## ZnO (zinc(II) oxide) (F4̄3m), (110) surface plane, thickness t = 4.8 Å
DFT (PBEsol) results
theoretical min. direct gap: 1.480 eV
expt.: bulk ZnO (zinc blende, F-43m): band gap = 3.27 eV

## CuPt-ordered GaInSb₂(112̄0) slab (R3m), thickness t = 11.4 Å
HSE06+D3(BJ)-ATM results
theoretical min. direct gap: 0.983 eV
expt.: bulk Ga0.5In0.5Sb (alloy, F-43m): band gap = 0.34 eV